First-principles data

ScGaAlN3 (Imm2), (010) surface, 6.6 Å film / DFT (PBE) / E$_{vac}$ − E$_{CBM}$: 2.63 eV
periclase (magnesium monoxide), neutral V$_\text{Mg}$ defect, 54-atom cell / DFT (PBE) / average nearest-neighbor outward relaxation at the defect site: 0.112 Å / displacement d$_{max}$ of the most displaced host atom: 0.112 Å
HfZr3Ge4Si4 (C222) / DFT (PBE) (remark: doubtful: it includes the strain energy of another functional's geometry) / ΔH$_{mix}$ relative to ZrGeSi (F222) and HfGeSi (F222): -0.594 meV/atom
Al$_{6}$AsP$_{2}$Sb$_{3}$ (No. 25) / DFT (PBEsol) (remark: doubtful: the gap is so narrow that the bands may be inverted) / hole effective mass (harmonic mean over directions): 0.292 m_e
potassium trifluoroferrate(II) (No. 140), neutral O$_\text{i}$ defect, 30-atom cell, from the pure elements / DFT-LDA (remark: doubtful: it includes the strain energy of another functional's geometry) / formation enthalpy: -2.20 eV
ordered Mg$_{0.75}$Zn$_{0.25}$SiN$_{2}$ (No. 1) / PET-MAD-S 1.6 (machine-learned potential) / VRH shear modulus G: 112.8 GPa / modulus of elasticity (Hill average): 279.1 GPa / highest zone-center phonon frequency of the computed cell: 944.7 1/cm / ΔH$_{mix}$ relative to ZnSiN$_{2}$ (Pna21) and MgSiN$_{2}$ (Pna21): -1.813 meV/atom / isotropic Poisson ratio (VRH): 0.237 / v$_{L}$ (polycrystal): 9.572 km s⁻¹
Li$_{5}$In$_{4}$ (No. 164), Cd$_\text{In}$ defect (next to 3 In and 11 Li), 1 in 16 / DFT (PBEsol) / cell parameter a: 4.716 Å / c lattice constant: 8.736 Å / avg. dopant–NN distance (14 neighbors): 3.075 Å / volumetric strain based on volume per atom: -0.279 %
GaAl$_{2}$P$_{3}$ (No. 156), (11$\bar{2}$0) surface plane, 3.9 Å film / optB88-vdW / E$_{vac}$ − E$_{CBM}$: 3.86 eV
rutile hafnium(IV) oxide (No. 136) / DFT-LDA / calculated bandgap: 3.70 eV; vs observed: HfO2 (phase not stated): band gap = 5.8 eV (approximate)
Rh (Fm-3m), (111) surface, 8.9 Å film / DFT (PBEsol) / workfunction: 5.28 eV; vs observed: work function = 5.2 eV (single crystal, (111) face)
Mg2Zn3O5 (R-3m), Cu substituting for Zn (site 1 of 2), 11.1% Cu / DFT (PBE) / total magnetic moment per cell: 1 μ_B / highest spin magnetic moment among all atomic sites: 0.589 μ_B
TaNb2N3 (P-62m) / PET-MAD-S 1.6 (machine-learned potential) / V/N: 10.9 Å^3/atom
tungsten diphosphide (No. 36), neutral V$_\text{P}$ defect (4-fold site), 36-atom cell, P-rich / DFT (PBE) / formation enthalpy: 3.12 eV
cubic Ti$_{3}$Sb, neutral Ti$_\text{Sb}$ defect, 32-atom cell, Ti-rich / DFT (PBEsol) / formation enthalpy: -0.09 eV
In$_{4}$PN$_{3}$ (No. 215), Ge$_\text{P}$ defect, 1 in 4 / DFT (PBE) / energy of substitution: 2.14 eV
HfSSe, atomically thin sheet / HSE06 hybrid DFT / calculated bandgap: 1.56 eV
BaMg$_{2}$Sb$_{2}$ (No. 164), (10$\bar{1}$1) surface plane, 14.9 Å film / DFT (PBE) / ionization potential: 4.59 eV
GaAl3O6 (R3), Hg substituting for Al (site 3 of 3), 1 in 12 / DFT (PBE) / energy of substitution: 9.95 eV
Zr3TiPd4Sn4 (P-43m) / MACE-MPA-0 (machine-learned potential) / formation enthalpy: -0.71 eV/atom
Sc$_{3}$CuAu$_{2}$Si$_{3}$ (No. 38) / PET-OMAD-S (machine-learned potential) / aggregate shear-wave velocity V$_{S}$: 2.973 km s⁻¹ / Θ$_{D}$ (elastic): 388.0 K
B1 tantalum(IV) carbide, (110) surface plane, 4.7 Å film / r2SCAN+D3(BJ) (remark: doubtful: the k-mesh, or the interpolation on it, may be too coarse) / density of electronic states g(E) within roughly 0.2 eV on either side of the Fermi level: 0.619 states/eV per atom
CoNiSi$_{4}$ (No. 12), (110) surface plane, 10.8 Å film / DFT (PBEsol) / average nearest-neighbor distance ⟨d$_{NN}$⟩: 2.275 Å / height difference between the highest and lowest nuclei in the film: 10.26 Å / shortest interatomic distance: 2.226 Å
delta-tungsten mononitride, (11$\bar{2}$0) surface plane, 5.7 Å film / PW91 / density of electronic states g(E) within roughly 0.2 eV on either side of the Fermi level: 0.322 states/eV per atom
Sn$_{3}$Si$_{4}$Ge$_{7}$ (No. 119), neutral V$_\text{Sn}$ defect (site 2 of 2), 28-atom cell / DFT-LDA / highest spin magnetic moment among all atomic sites: 0.000 μ_B